First-principles data

We ran DFT-PBEsol on the Σ5 (210)[001] symmetric tilt grain boundary in CsCl-type RuAl containing interstitial N (one solute atom per 1.19 nm²) (remark: not checked against measurements) and found that its segregation energy from an interstitial site in bulk RuAl (negative if bound) (most stable site) is -0.16 eV.